Simulation summary

Q: What does r2SCAN+rVV10 give for SbOCl in P2_1/m?
A: The D_calc is 4.38 g cm⁻³, the E_compound − E_competing phases is 23 meV per atom and the atomisation energy per atom is 3.63 eV per atom.
Measurements on SbOCl (P21/c) find a density of 4.31 g/cm³ (directly measured density).

Task: estimate the DFT-r2SCAN result for K2Si2O5 in C2/c.
Answer: D_calc 2.68 g cm⁻³ and atomisation energy per atom 5.45 eV per atom
Experiment gives K2Si2O5 (phase not stated) a density of 2.5 g/cm³.

Q: What does DFT-r2SCAN give for TiCa3BaN4 in I4_1/a?
A: The D_calc is 3.79 g cm⁻³, the E_compound − E_competing phases is -4 meV per atom and the atomisation energy per atom is 4.85 eV per atom.

Task: estimate the r2SCAN+rVV10 result for CaBrCl in Pca2_1.
Answer: D_calc 2.91 g cm⁻³, E_compound − E_competing phases 11 meV per atom and atomisation energy per atom 4.21 eV per atom

Q: What does DFT-r2SCAN give for In2Pd4S in P4/mmm?
A: The D_calc is 9.40 g cm⁻³, the E_compound − E_competing phases is 236 meV per atom, the atomisation energy per atom is 3.79 eV per atom and the DOS at the Fermi level is 0.26 per eV per atom.

Task: estimate the DFT-r2SCAN result for orthorhombic LuLaO3.
Answer: D_calc 8.21 g cm⁻³, E_compound − E_competing phases -12 meV per atom and atomisation energy per atom 7.14 eV per atom

Q: What does r2SCAN+rVV10 give for Ni3GeTe2 in P63/mmc?
A: The D_calc is 7.70 g cm⁻³, the E_compound − E_competing phases is 6 meV per atom, the atomisation energy per atom is 4.22 eV per atom and the DOS at the Fermi level is 0.56 per eV per atom.
Experiment gives it a density of 7.89 g/cm³ (hexagonal, X-ray density).

Q: What does DFT-r2SCAN give for IrFeY in Imma?
A: The D_calc is 10.77 g cm⁻³, the E_compound − E_competing phases is 3 meV per atom, the atomisation energy per atom is 5.89 eV per atom and the DOS at the Fermi level is 0.56 per eV per atom.

Task: estimate the r2SCAN+rVV10 result for ZrBr4 in Cmmm.
Answer: D_calc 4.34 g cm⁻³, E_compound − E_competing phases 61 meV per atom and atomisation energy per atom 3.90 eV per atom
In experiments on ZrBr4 (Pa-3), the cohesive energy is 3.75 eV per atom (heats of formation). In experiments on ZrBr4 (phase not stated), the density is 3.98 g/cm³ (cubic).

Task: estimate the DFT-r2SCAN result for BeLiSb in F-43m.
Answer: D_calc 4.49 g cm⁻³, E_compound − E_competing phases -7 meV per atom and atomisation energy per atom 2.98 eV per atom

Q: What does DFT-r2SCAN give for Be2Au2Si in I4/mmm?
A: The D_calc is 10.29 g cm⁻³, the E_compound − E_competing phases is 212 meV per atom, the atomisation energy per atom is 3.70 eV per atom and the DOS at the Fermi level is 0.28 per eV per atom.

Q: What does r2SCAN+rVV10 give for SnLa2S4 in Cc?
A: The D_calc is 5.12 g cm⁻³, the E_compound − E_competing phases is 43 meV per atom and the atomisation energy per atom is 5.38 eV per atom.

Task: estimate the r2SCAN+D4 result for ZrCl4 in P2/c.
Answer: D_calc 2.74 g cm⁻³ and E_compound − E_competing phases -445 meV per atom
As measured, it has a density of 2.803 g/cm³ (monoclinic, 288 K).

Task: estimate the DFT-r2SCAN result for Cs3AsO4 in Imm2.
Answer: D_calc 4.66 g cm⁻³ and atomisation energy per atom 3.86 eV per atom

Q: What does DFT-r2SCAN give for CrB-type SrGe?
A: The D_calc is 4.62 g cm⁻³, the E_compound − E_competing phases is -48 meV per atom, the atomisation energy per atom is 3.56 eV per atom and the DOS at the Fermi level is 0.26 per eV per atom.

Q: What does r2SCAN+rVV10 give for SmNaSe2 in R-3m?
A: The D_calc is 5.26 g cm⁻³ and the E_compound − E_competing phases is -117 meV per atom.

Task: estimate the r2SCAN+rVV10 result for BiTlSe2 in R3m.
Answer: D_calc 7.98 g cm⁻³, E_compound − E_competing phases 14 meV per atom and atomisation energy per atom 3.07 eV per atom

Task: estimate the r2SCAN+rVV10 result for Li2ZnSi in P63/mmc.
Answer: D_calc 2.88 g cm⁻³, E_compound − E_competing phases -39 meV per atom, atomisation energy per atom 2.74 eV per atom and DOS at the Fermi level 0.09 per eV per atom

Q: What does DFT-r2SCAN give for HF4N in Cmc2_1?
A: The D_calc is 1.96 g cm⁻³, the E_compound − E_competing phases is 6 meV per atom and the atomisation energy per atom is 2.67 eV per atom.

Q: What does DFT-PBE give for Ga2Rh3La in P6/mmm?
A: The D_calc is 9.09 g cm⁻³, the E_compound − E_competing phases is -99 meV per atom, the atomisation energy per atom is 5.24 eV per atom and the DOS at the Fermi level is 0.58 per eV per atom.

Q: What does DFT-r2SCAN give for Cu2LaBaSb2 in P-6m2?
A: The D_calc is 6.64 g cm⁻³, the atomisation energy per atom is 4.03 eV per atom and the DOS at the Fermi level is 0.554 per eV per atom.

Task: estimate the DFT-r2SCAN result for Tl2HfF6 in P-3m1.
Answer: D_calc 7.51 g cm⁻³, E_compound − E_competing phases 10 meV per atom and atomisation energy per atom 4.92 eV per atom

Task: estimate the optB86b-vdW result for rock-salt SrS in Fm-3m.
Answer: D_calc 3.68 g cm⁻³ and E_compound − E_competing phases -362 meV per atom
Experimentally, SrS (Fm-3m) has a density of 3.7 g/cm³ (NaCl type).

Q: What does DFT-PBEsol give for AuAgSc in I4mm?
A: The D_calc is 10.82 g cm⁻³ and the DOS at the Fermi level is 0.37 per eV per atom.

Q: What does DFT-r2SCAN give for SrOs2P2 in I4/mmm?
A: The D_calc is 9.42 g cm⁻³, the E_compound − E_competing phases is -72 meV per atom, the atomisation energy per atom is 5.69 eV per atom and the DOS at the Fermi level is 0.35 per eV per atom.

Task: estimate the DFT-r2SCAN result for chalcopyrite CdGeP2 in I-42d.
Answer: D_calc 4.56 g cm⁻³ and E_compound − E_competing phases -17 meV per atom
In the lab, it shows a density of 4.48 g/cm³ (chalcopyrite).

Task: estimate the DFT-r2SCAN result for Rh2ThB2C in I4/mmm.
Answer: D_calc 10.26 g cm⁻³, E_compound − E_competing phases -35 meV per atom, atomisation energy per atom 6.88 eV per atom and DOS at the Fermi level 0.18 per eV per atom

Q: What does DFT-PBE give for ordered Ta0.5Nb0.5Se3 in P2_1/m?
A: The D_calc is 6.55 g cm⁻³, the E_compound − E_competing phases is 24 meV per atom, the atomisation energy per atom is 4.51 eV per atom and the DOS at the Fermi level is 0.25 per eV per atom.

Q: What does optB86b-vdW give for beta-SnF2?
A: The D_calc is 5.01 g cm⁻³ and the E_compound − E_competing phases is -39 meV per atom.
Experiment gives SnF2 (monoclinic, C2/c) a density of 4.87 g/cm³ (293 K).

Q: What does DFT-PBEsol give for TiCu3S4 in P-43m?
A: The D_calc is 3.93 g cm⁻³ and the DOS at the Fermi level is 1.10 per eV per atom.

Task: estimate the rev-vdW-DF2 result for TaO3CN in Pc.
Answer: D_calc 4.71 g cm⁻³ and E_compound − E_competing phases 211 meV per atom

Q: What does r2SCAN+rVV10 give for Tl4Sn2SiO11P2 in P2_1?
A: The D_calc is 6.17 g cm⁻³ and the atomisation energy per atom is 4.89 eV per atom.